DFT results

## Mo adatom on bare GaN(10-10)
rev-vdW-DF2 results
remark: the same calculation in r2SCAN+rVV10 missed its lab check on metal adatoms; the adatom is metastable, as it's lower once it enters or rearranges the surface
adatom binding energy relative to the free atom (negative = bound): -3.339 eV